First-principles data

crystal, symmetry, theory, unscreened free-carrier plasma energy ħω_p [eV], minimum Drude plasma frequency over polarization directions [eV], lowest plasmon energy [eV], opaque-surface solar absorptance α_sol [%], light transmittance τ_v of a 10 nm layer [%], hyperbolic window width [eV]
BaMgAgGe2, "I-4m2, tetragonal", r2SCAN meta-GGA, 3.99, 3.69, 12.20, 53, 34, 0.00